DFT (r2SCAN) predicts that NbVW2 [P4/mmm] has a wavenumber of the lowest-lying optical phonon at the Brillouin zone centre (negative if imaginary) of 107.5 cm^-1, a phonon contribution to the basal-plane electrical resistivity at 300 K of 6.926 μΩ-cm, a c-axis electron-phonon resistivity at 300 K of 7.558 μΩ-cm, a λ of 0.402 and an electron mean free path at 300 K of 10.21 nm.
DFT-PBEsol gives Na4Br3I [Pm-3m] a mean atomic volume of 27.9 Å³ per atom.
DFT-PBEsol gives Na4ZnAs2 [R-3m] ((0001) in-plane biaxial strain of -2.4%, no out-of-plane cell relaxation) a wavenumber of the lowest-lying optical phonon at the Brillouin zone centre (negative if imaginary) of 37.69 cm^-1.
DFT (r2SCAN) predicts that CdZn5S4Se2 [P3m1] has a mean atomic volume of 21.5 Å³ per atom.
hybrid DFT (HSE06) predicts that ZrSnSe4 [C2/m] (remark: doubtful: it includes the strain energy of another functional's geometry) has a formation enthalpy of -0.90 eV/atom.
CHGNet 0.3.0+D3(BJ) (machine-learned potential) predicts that LiSO3F [C2/m] (biaxial ε∥ = +0.75%, (001) plane) (remark: without LO-TO splitting) has a highest optical phonon frequency at Γ of 1250 cm^-1.
DFT (r2SCAN) predicts that Al4PAs2Sb [I-4] has an incompressibility of 73 GPa.
In the lab, unstrained AgGaO2 (α, delafossite, R-3m) shows a band gap of 2.38 eV. hybrid DFT (HSE06) gives 3R-AgGaO2 (under +6.75% shear between [1-100] and [11-20]) a computed band-gap energy of 1.96 eV.
DFT (LDA) predicts that ScV2N [Cmmm] has a mean atomic volume of 12.4 Å³ per atom.
optB86b-vdW predicts that MoVS2Se2 [P3m1] (at 2 GPa) has a magnetic moment per atom of 0.12 μB per atom.
DFT (r2SCAN) gives Ca2PdAu [Amm2] a formation enthalpy of -0.79 eV/atom.
HISS+SOC gives CdGaAsSe [R3m] a me* of 0.08 m_e.
MACE-MPA-0 (machine-learned potential) predicts that P2O2Te [I4/mmm] (remark: without LO-TO splitting) has a highest optical phonon frequency at Γ of 380 cm^-1.
DFT (r2SCAN) predicts that NaLiSe [P42/mmc] has a me* of 0.29 m_e.
MGGAC gives Al5As4Sb [I-4] (-0.8% uniaxial strain along [001]) a computed lowest direct bandgap of 2.589 eV.
DFT-PBEsol predicts that Co2Pt [P-3m1] has a magnetic moment per atom of 1.25 μB per atom.